Simulation summary

According to r2SCAN+rVV10, a surface In atom (bonded to 5 O, and to N of the adsorbate; 1.6 Å below the adsorbate-free surface's top heavy atom) beside the adsorbed product of the step O-H* + ZrCp(NMe2)3 → O-Zr(C5H5)(NMe2)2* + HNMe2 on hydroxylated bixbyite In2O3(111) surface with 3.4 bridging OH groups per nm² (adsorption density 0.56 nm⁻²) (remark: the product may have lower forms) has a smallest bonded In–O distance of 2.12 Å, a distance from In to its farthest bonded O neighbor of 2.28 Å and an In(surface)-N(adsorbate) bond distance of 2.44 Å.